| compound | system | theory | remark | core-level O 1s binding-energy shift (relative to O bonded to C and Hf in gaseous Hf(MeCp)2Me(OMe)) [eV] |
|---|---|---|---|---|
| 2×1-reconstructed Si(100) slab with both atoms of every dimer singly Cl-terminated | O atom (in C13H17HfO; bonded to C and Hf) of reacted Hf(MeCp)2Me(OMe) (split into C13H17ClHfO (with Cl from the slab, with no bond to the surface) and CH3 (on Si)), θ = 0.42 nm⁻² | PBEsol ΔSCF on r2SCAN+rVV10 geometries | not checked against measurements; other products may be lower | -0.45 |